compound, symmetry, case, method, result
Co2AlSi, Fm-3m, -, DFT-PBEsol, ΘD (elastic) 617.0 K
Ca5Pb3, P6_3/mcm, "(10-11) surface plane, 5.2 Å film", DFT-PBEsol, calculated energy band gap 0.00 eV
Mg5TiIr6, -, "film with its surfaces parallel to the (001) planes, about 13 Å thick ({110} on the underlying cubic axes)", DFT-PBEsol, work function 4.15 eV
Ga3BNAs3, Cm, "(010) surface plane, 3.7 Å film", DFT-PBEsol, valence band maximum below the vacuum level 5.35 eV
K2NiF6, Fm-3m, "(110) surface plane, 5.7 Å film", DFT-HSE06, valence band maximum below the vacuum level 10.07 eV
BaGaSnH, P3m1, "(11-20) surface plane, 11.3 Å film", HISS+SOC, calculated minimum vertical band gap 1.014 eV
CaMgSbI, R-3m, -, DFT (LDA), calculated energy band gap 1.40 eV
NbW3Al2N6, R3, "C substituting for N (site 3 of 4), 16.7% C", PBEsol+SOC, density of electronic states g(E) within roughly 0.4 eV on either side of the Fermi level 0.381 states/eV per atom
Ti3C2Si, P63/mmc, "Sn substituting for Si, 1 in 8", DFT-r2SCAN, substitution energy 0.46 eV
Hf2Nb2S7Te, Cm, "arsenic-on-sulfur substitution (As_S) (site 2 of 7), 1 in 14", rVV10, density of electronic states g(E) within roughly 0.4 eV on either side of the Fermi level 0.459 states/eV per atom
CoCu3, C2/m, -, MEAM (force field), softest optical mode frequency at q = 0 (negative if unstable) 121.7 cm^-1
NaZnAsO4, I-4, -, DFT-PBEsol, GH 15.24 GPa; Young's modulus E in the Hill approximation 39.53 GPa; second-order elastic constant C11 70.19 GPa; second-order elastic constant C12 30.59 GPa; second-order elastic constant C13 30.36 GPa